First-principles data

- amorphous InGaZnO$_{4}$, Ga atom (bonded to 5 O; 3.59 Å from the defect) at an O vacancy holding one H (charge +1; as H on metal; the missing O was bonded to 1 In, 2 Ga and 1 Zn; nearest metals Zn at 2.0 Å, Ga at 2.2 Å, In at 2.3 Å, Zn at 3.3 Å and Ga at 3.4 Å): LAK on r2SCAN geometries (remark: such values missed their lab check; a learned potential made the glass; includes a lasting rearrangement of the glass) nuclear quadrupole coupling constant C_Q of ⁷¹Ga 15.6 MHz